Calculated properties

crystal & space group & theory & result \\
\hline
In₃SrZn & I4mm, tetragonal & r2SCAN & plasma energy 4.76 eV; vF,rms 9.71 ×10⁵ m/s; ρ·λ 22.5 ×10⁻¹⁶ Ω m²; lowest plasma frequency ωp 2.80 eV; maximum plasma frequency 5.48 eV; resistivity–mean free path product along the best axis 17.6 ×10⁻¹⁶ Ω m² \\
B₂NiO₆Pd & R-3, rhombohedral & HSE06 & calculated energy gap 3.06 eV \\